{"formula": "La12Co5Zn", "sg": "Immm", "xc": "DFT (r2SCAN)", "field gradient Vzz (Zn) [×10²¹ V/m²]": 1.68, "field gradient's asymmetry (Zn)": 0.21, "quadrupole coupling size (Zn) [MHz]": 4.96, "highest NQR line (Zn) [MHz]": 1.47}